DFT results

Task: estimate the CCSD(T)//ωB97X-D3(BJ) result for the gas-phase dissociation SH(OiPr) → S(OiPr) + H (remark: not checked against measurements).
Answer: bond dissociation energy at 0 K 3.23 eV

Q: What does CCSD(T)//ωB97X-D3(BJ) give for the gas-phase dissociation Mg(NMe2)(OH) → Mg(NMe2) + OH (remark: not checked against measurements)?
A: The bond dissociation energy at 0 K is 4.75 eV.

Task: estimate the PBE0-D3(BJ)//ωB97X-D3(BJ) result for the gas-phase dissociation TiF3Cl → TiF2Cl + F (remark: not checked against measurements).
Answer: bond dissociation energy at 0 K 5.47 eV

Task: estimate the PBE0-D3(BJ)//ωB97X-D3(BJ) result for the gas-phase dissociation BHMe2 → BHMe + CH3 (remark: not checked against measurements).
Answer: bond dissociation energy at 0 K 4.36 eV

Task: estimate the PBE0-D3(BJ)//ωB97X-D3(BJ) result for the gas-phase dissociation TeMe(NCO) → TeMe + NCO (remark: not checked against measurements).
Answer: bond dissociation energy at 0 K 2.57 eV

Q: What does B2GP-PLYP-D3(BJ)//ωB97X-D3(BJ) give for the gas-phase dissociation CF3CH2 → CH2=CF2 + F (parent molecule: 2,2,2-trifluoroethyl radical) (remark: not checked against measurements)?
A: The bond dissociation energy at 0 K is 2.61 eV.

Task: estimate the ωB97M-V//ωB97X-D3(BJ) result for the gas-phase dissociation MoO2Cl2(SMe2) → MoO2Cl(SMe2) + Cl (remark: not checked against measurements).
Answer: bond dissociation energy at 0 K 3.22 eV

Q: What does PBE0-D3(BJ)//ωB97X-D3(BJ) give for the gas-phase dissociation GeCl3(NC4H8) → GeCl2(NC4H8) + Cl (ligand: pyrrolidino) (remark: not checked against measurements)?
A: The bond dissociation energy at 0 K is 3.72 eV.